Simulation summary

formula & space group & functional & electron-phonon coupling λ \\
\hline
yttrium niobium carbide Y2Nb2C3 & C2/m & linear response in r2SCAN & 0.38 \\